Computed values

Mo(CO)6 adsorbed on a full inhibitor layer of benzenethiol (bound by PhSH → C6H5S* + ½ H2; 2.0 per nm²), less one molecule per cell, on bare W(110) (1.48 nm² cell, gas at 10 Pa) was studied in transition-state theory on rev-vdW-DF2//r2SCAN+rVV10 (remark: not checked against measurements; the adsorbed molecule has taken so much charge that it has all but reacted; with estimated vibrations), where its log10 of the equilibrium fractional coverage by the intact molecule at 250 °C, ignoring reactions equals 0.0.
Within optB88-vdW//r2SCAN+rVV10, the reaction Ru(EtCp)2 → C14H17Ru* + H* (by C-H scission; Ru(EtCp)2 = bis(ethylcyclopentadienyl)ruthenium) at a full inhibitor layer of (dimethylamino)trimethylsilane (bound by SiMe3(NMe2) + H* → SiC3H9* + C2H7N; 2.7 per nm²), less one molecule per cell, on OH-terminated a-MoO3 (4.1 OH/nm²) as a model for molybdenum native oxide (1.46 nm² cell) (remark: not checked against measurements; a lower path may exist; a surface atom is drawn up, over an unknown barrier; from a constrained structure, not a true saddle; one patch of a glass that a learned potential made) is found to have a TS energy relative to separated reactants of -0.15 eV, a barrier height measured from the adsorbed state of 1.37 eV and an ETS(inhibited) − ETS(uninhibited), each at its best site of -0.03 eV.
Bis(cyclopentadienyl)dimethylhafnium adsorbed on a full inhibitor layer of pyridine (bound by pyridine → C5H4N* + ½ H2; 4.7 per nm²) on bare Cu(111) (1.48 nm² cell) was studied in rev-vdW-DF2//r2SCAN+rVV10 (remark: not checked against measurements), where its molecular ΔE_ads (negative for binding) equals -0.54 eV.
Within transition-state theory on HSE06-D3(BJ)//r2SCAN+rVV10, MoO2Cl2 adsorbed on Si(100)-(2×1) with H-Si-Si-H surface dimers (one H per dimer atom) (1.18 nm² cell, gas at 10 Pa) (remark: not checked against measurements; a lower, reacted state exists) is found to have a log10 of the equilibrium fractional coverage by the intact molecule at 250 °C, ignoring reactions of -7.2.
H2 adsorbed on a full inhibitor layer of octylphosphonic acid (bound by OctPO3H2 + OH* → PC8H18O3* + H2O; 4.1 per nm²) on amorphous SiO2 with 4.1 OH per 100 Å² of surface (1.45 nm² cell, gas at 10 Pa) was studied in transition-state theory on HSE06-D3(BJ)//r2SCAN+rVV10 (remark: r2SCAN+rVV10 missed its lab check on layers' densities and losses; one patch of a glass that a learned potential made; the reference surface relaxed to a lower form; the slab has a lower form), where its log10 of the equilibrium fractional coverage by the intact molecule at 250 °C, ignoring reactions equals -8.5.
The reaction [C2H5O]* + HfCl4 → Cl* + [C2H5O]HfCl3 at a full inhibitor layer of ethanol (bound by EtOH → C2H5O* + ½ H2; 5.4 per nm²) on clean Co(0001) surface (1.47 nm² cell, gas at 10 Pa) was studied in transition-state theory on rev-vdW-DF2//r2SCAN+rVV10 (remark: not checked against measurements; a lower path may exist; from a constrained structure, not a true saddle; the top may be a constrained point on the way into the layer; with estimated vibrations), where its log10 of the rate constant from the adsorbed state in s⁻¹ at 250 °C equals 3.2 and its log10 of the reactive uptake coefficient at 250 °C equals -11.3.
The reaction N-H* + Ru(EtCp)2 → N-Ru(EtCp)* + EtCpH (Ru(EtCp)2 = bis(ethylcyclopentadienyl)ruthenium) at a full inhibitor layer of (dimethylamino)trimethylsilane (bound by SiMe3(NMe2) + H* → SiC3H9* + C2H7N; 2.5 per nm²), less one molecule per cell, on NH2/OH/NH-terminated amorphous Si2N2O (1.7, 3.4 and 3.4 groups/nm², respectively) (1.18 nm² cell, gas at 10 Pa) was studied in transition-state theory on ωB97M-V//r2SCAN+rVV10 (remark: not checked against measurements; its edge-sharing tetrahedra may be unusually reactive; one patch of a glass that a learned potential made; the slab has a lower form; with estimated vibrations), where its log10 of the rate constant from the adsorbed state in s⁻¹ at 250 °C equals -17.8.
Within transition-state theory on optB88-vdW//r2SCAN+rVV10, the reaction Ru(acac)2(CO)2 → C12H13O6Ru* + H* (by C-H scission, with the H going to the surface's N; Ru(acac)2(CO)2 = bis(acetylacetonato)dicarbonylruthenium) on bare TiN(100) (1.78 nm² cell, gas at 10 Pa) (remark: r2SCAN+rVV10 missed its lab check on sticking probabilities; the adsorbed molecule has a nearly broken bond; the product can fall back, so it assumes a further step that takes 1 s) is found to have a base-10 logarithm of the per-site net rate in s⁻¹ at 150 °C, assuming no competing reactions of -12.5, a base-10 logarithm of the per-site net rate in s⁻¹ at 250 °C, assuming no competing reactions of -10.6, a base-10 logarithm of the per-site net rate in s⁻¹ at 350 °C, assuming no competing reactions of -9.3 and a base-10 logarithm of the per-site net rate in s⁻¹ at 450 °C, assuming no competing reactions of -8.4.